First-principles data

LDA+SOC predicts that YNbGe (I4/mmm) has an electronic density of states near the Fermi level (within about 0.2 eV) of 1.137 states/eV per atom.
DFT (PBEsol) predicts that ScAuCd (P4/mmm) has an electronic density of states near the Fermi level (within about 0.2 eV) of 0.495 states/eV per atom.
v2-sregTM gives VMnIrRh (Pmmm) (+3% equibiaxial strain in (001)) (remark: doubtful) an electronic density of states near the Fermi level (within about 0.2 eV) of 0.867 states/eV per atom, an average band velocity magnitude at EF of 3.908 10⁵ m/s, a spin polarisation near the Fermi level of -33.48 % and a largest single-site spin moment (m_max) of 2.520 μB.
DFT (r2SCAN) predicts that Pt5CuP (P4/mmm) (uniaxially strained by -1.2% along [100]) has an electronic density of states near the Fermi level (within about 0.2 eV) of 0.722 states/eV per atom, an E(ε) − E(0) of 0.843 meV atom⁻¹ and a σ (uniaxial, tension positive) of -1.595 GPa.